compound & system & functional & remark & result \\
\hline
amorphous oxide of In and Zn in the atomic ratio 1:1 & In atom (neighbours O at 2.05, 2.07, 2.09 and 2.13 Å; nearest metal In at 3.11 Å; 2.18 Å from the defect) at an O vacancy (charge +1; the missing O was bonded to 3 In; nearest metals In at 2.2 Å, In at 2.2 Å, In at 2.4 Å, Zn at 3.2 Å and Zn at 3.4 Å) & LAK on r2SCAN geometries & not checked against measurements; a learned potential made the glass; it may ionize in a larger cell; the isotropic part lacks core polarization; this form is never the stable one in HSE06 & ¹¹⁵In isotropic hyperfine coupling constant 1182 MHz; principal ¹¹⁵In hyperfine coupling constant of least magnitude 1137 MHz; middle eigenvalue of the In-115 hyperfine matrix (ordered by magnitude) 1144 MHz; largest-magnitude eigenvalue of the In-115 hyperfine matrix 1266 MHz \\
amorphous oxide of In and Zn in the atomic ratio 1:2 & O atom (bonded to 3 In and 1 Zn; 2.63 Å from the defect) at interstitial H (charge +1; as a hydroxyl; nearest metals Zn at 2.5 Å, In at 2.5 Å, In at 2.7 Å, In at 2.7 Å and In at 2.8 Å) & LAK on r2SCAN geometries & such values missed their lab check; a learned potential made the glass; the sign means little, as η is near 1 & ¹⁷O quadrupole coupling C_Q (eQV_zz/h) -2.19 MHz \\